DFT results

Li2CdSnTe4 (space group I-42m) | DD-r2SCANH with spin-orbit coupling | smallest vertical gap relative to the band gap Eg, both from DD-r2SCANH 0.02 eV
Be₂NiMnAl₂O₈ (space group P2₁/m), (100) facet | r2SCAN+U (remark: may be polar) | surface energy per unit area 2.18 J m⁻²
IrGe₂ (space group I4₁/acd) | r²SCAN | heat of formation -0.22 eV/atom
Ba₆SrO₇ (space group R-3) | r²SCAN | net magnetic moment μ 0.00 μB per atom